Computed values

According to HSE06, O vacancy close to the GaN(0001)/Al2SiO5 interface (2.6 Å from the Ga-face GaN (0001) interface (interface 1) into the amorphous Al2SiO5, bonded to 2 Si) (remark: one site in one model; a metastable level; includes a wider rearrangement of the stack; not converged with the cell's size; a lower structure may be missing; this method missed its lab check) has a transition level above valence band of GaN (+2/+1) of 2.61 eV, a transition level below conduction band of GaN (+2/+1) of 0.60 eV, a transition level above valence band of amorphous Al2SiO5 (+2/+1) of 3.44 eV and a transition level below conduction band of amorphous Al2SiO5 (+2/+1) of 2.28 eV.

According to HISS, an N vacancy with added F near the interface of Si3N4 on the polar faces of GaN (1.4 Å into the amorphous Si3N4 from interface 2, the N face, (000-1), of GaN against Si3N4) (remark: one site in one model; the same calculation in HSE06 missed its lab check) has a transition level above valence band of GaN (+2/0) of 2.19 eV.

According to HSE06, Si on Ga's site with added H near the interface of Al2O3 on GaN(0001) (depth 3.5 Å in the GaN, Ga-polar (0001) face against Al2O3, interface 1) (remark: one site in one model; a metastable level; the passivant doesn't stay bonded at the defect; this method missed its lab check) has a transition level above valence band of GaN (+1/0) of 1.39 eV.

At the HSE06 level, an O vacancy near the interface of SiO2 on GaN(1-100) (3.9 Å into the amorphous SiO2 from interface 1, at a site bonded to 2 Si) (remark: one site in one model; this method missed its lab check) shows a transition level above valence band of GaN (+2/0) of 0.93 eV, a transition level below conduction band of GaN (+2/0) of 2.28 eV, a transition level above valence band of amorphous SiO2 (+2/0) of 1.94 eV and a transition level below conduction band of amorphous SiO2 (+2/0) of 5.53 eV.